Computed values

Formula, Symmetry, System, Method, Remark, "in-plane normal stress in the [001] direction at the highest stress (tensile positive, compressive negative) [GPa]", Tension-positive in-plane direct stress at right angles to [001] at the highest stress reached [GPa], Smallest cadmium–tellurium separation at maximum stress between atoms that were neighbours at zero strain [Å], Maximum Cd–Te bond length at peak stress (bonds as defined in the unstrained crystal) [Å]
CdTe, F-43m, "isotropic in-plane tensile strain, (110) orientation, out-of-plane lattice spacing optimized", r²SCAN, past the first instability in r2SCAN, 6.27, 6.64, 2.89, 3.27